YGaCl4 [C2/c]; r²SCAN+rVV10; energy spacing of the two uppermost valence bands 0.50 eV
Ho1 Na2 O8 P1 W1 [Ibca]; r²SCAN; energy spacing of the two uppermost valence bands 0.00 eV
BeO (beryllium monoxide) [I4/m]; r²SCAN; energy spacing of the two uppermost valence bands 0.04 eV
Co2 Ge2 Ta1 V1 [Pm]; r²SCAN; energy spacing of the two uppermost valence bands 0.00 eV